1. Sc5In2N7 (Immm): GGA-PBEsol longest Sc–neighbour distance in the first coordination sphere 2.278 Å
2. VWN2 (Pmn21), +4.5% biaxial strain in the (001) plane: r²SCAN volume per atom 11.8 Å³/atom
3. delta-Ni2Al3 (P-3m1): GGA-PBE formation energy -0.62 eV per atom; vs observed: formation enthalpy -282.42 kJ/mol (298 K)
4. Br1 I5 Na2 Si1 (I4mm, no. 107): GGA-PBEsol volume per atom 38.0 Å³/atom